Q: What does HSE06 + one-dimensional multiphonon theory give for ruthenium at the silicon position in 4H-SiC in P6_3mc (on the hexagonal site of Si, net spin 0 μB at charge 0 and 1 μB at charge -1) (remark: such values missed their lab check badly, and real capture can be far faster)?
A: The electron capture cross section by direct multiphonon emission at 300 K for the defect in charge state 0 is 5.8e-15 cm², the electron capture cross section by direct multiphonon emission at 150 K for the defect in charge state 0 is 8e-15 cm², the electron capture cross section by direct multiphonon emission at 450 K for the defect in charge state 0 is 4.9e-15 cm², the Cn (300 K, direct multiphonon capture, defect charge q = 0 before capture) is 1.1e-07 cm³/s and the apparent activation energy for thermally activated electron capture, from σn(T) near 300 K, capture at charge 0 is -0.01 eV.